First-principles data

GaNbMoO$_{7}$ (R3)
functional: r2SCAN meta-GGA
density ρ: 3.22 g/cc
E$_{hull}$ (compound itself excluded from the hull): 33 meV atom⁻¹
atomization energy per atom: 5.81 eV/atom

TlOsF6 (R-3)
functional: r2SCAN meta-GGA
max. atomic moment: 1.41 μB
saturation magnetisation μ_0M_s: 0.00 T
min(E$_{non}$-FM) − E$_{FM}$: -1 meV per magnetic atom

Cs$_{3}$NiO$_{2}$(O$_{2}$)$_{2}$ (P$\bar{1}$)
functional: r2SCAN+U
formation energy from the elements: -1.10 eV/atom

Pt5C2O2Cl10 (Cm)
functional: r2SCAN+D4
density ρ: 5.18 g/cc
E$_{hull}$ (compound itself excluded from the hull): 99 meV atom⁻¹

ScZrF$_{6}$ (R$\bar{3}$m)
functional: r2SCAN meta-GGA
min(E$_{non}$-FM) − E$_{FM}$: -1.2 meV per magnetic atom

barium carbide (BaC$_{2}$) (C2/c)
functional: HSE06 hybrid DFT
calculated energy band gap: 3.15 eV

La$_{2}$NiSn$_{4}$ (Amm2)
functional: r2SCAN meta-GGA
volume per atom: 26.4 A^3/atom

vacancy-ordered double perovskite Cs2SnBr6 (Fm-3m)
functional: DD-r2SCANH with spin-orbit coupling
DD-r²SCANH E$_{g}$(min. direct) − E$_{g}$(fundamental): 0.00 eV

ZnLi2GeS4 (I-4, tetragonal)
functional: HSE06 hybrid DFT
calculated minimum direct band gap: 4.01 eV
density ρ: 2.88 g/cc
E$_{hull}$ (compound itself excluded from the hull): -23 meV atom⁻¹
observed: ZnLi2GeS4 (α, orthorhombic): density 2.922 g/cm³ (X-ray density); ZnLi2GeS4 (β, monoclinic, Pc): band gap 3.49 eV

ScRu4Si3 (I4/mmm)
functional: r2SCAN meta-GGA
calculated energy band gap: 0.00 eV

vacancy-ordered double perovskite rubidium hexachloroplumbate (Fm$\bar{3}$m)
functional: DFT (PBE)
calculated energy band gap: 1.27 eV

La$_{2}$SmV$_{3}$O$_{12}$ (I4$_{1}$/amd)
functional: a learned potential, Reuss's bound at 300 K, on a structure that the potential relaxed and DFT didn't
Reuss bulk modulus at 300 K from a machine-learning interatomic potential: 118 GPa

AcHCl2 (P63/mmc)
functional: HSE06 hybrid DFT
calculated energy band gap: 5.83 eV

CsSrTaO$_{4}$ (Cmcm)
functional: HSE06 hybrid DFT
calculated minimum direct band gap: 4.43 eV
density ρ: 6.71 g/cc
E$_{hull}$ (compound itself excluded from the hull): 44 meV atom⁻¹

Ba$_{3}$TaSe$_{5}$ (P6$_{3}$/mcm)
functional: r2SCAN meta-GGA
formation energy from the elements: -1.75 eV/atom

Tl$_{2}$OsF$_{6}$ (C2/m)
functional: r2SCAN meta-GGA
remark: the magnetic order is undecided
magnetic moment: 0.00 μ_B/atom